{"compound": "tetragonal Ta4GaB", "space_group": "P4/mcc", "method": "DFT (r2SCAN)", "lattice constant a [Å]": 6.042, "unit-cell parameter c [Å]": 4.996, "ρ_calc [g/cc]": 14.64, "mean NN distance [Å]": 2.447}
{"compound": "tetragonal NaLaTi2O6", "space_group": "P4/mmm", "method": "DFT (r2SCAN)", "lattice constant a [Å]": 3.866, "unit-cell parameter c [Å]": 7.827, "ρ_calc [g/cc]": 5.019, "mean NN distance [Å]": 2.084, "distance from lanthanum to the closest atom in its first coordination shell [Å]": 2.662, "largest La–ligand distance in the first coordination shell [Å]": 2.734}
{"compound": "rhombohedral CdGa2O4", "space_group": "R3m", "measured": "CdGa2O4 (spinel, Fd-3m): density = 6.62 g/cm³ (X-ray density)", "method": "hybrid DFT (HSE06)", "lattice constant a [Å]": 6.072, "unit-cell parameter c [Å]": 60.16, "ρ_calc [g/cc]": 6.554, "mean NN distance [Å]": 1.987}
{"compound": "monoclinic Cu3AgGa2Al2Te8", "space_group": "C2", "system": "+1.6% biaxial strain in the (001) plane", "method": "hybrid DFT (HSE06)", "lattice constant a [Å]": 8.716, "b [Å]": 12.62, "unit-cell parameter c [Å]": 8.499, "ρ_calc [g/cc]": 5.372, "mean NN distance [Å]": 2.641, "distance from tellurium to the closest atom in its first coordination shell [Å]": 2.611}